BaCuP (P-6m2) was studied in r²SCAN, where its ΔE(VB1–VB2) equals 0.00 eV.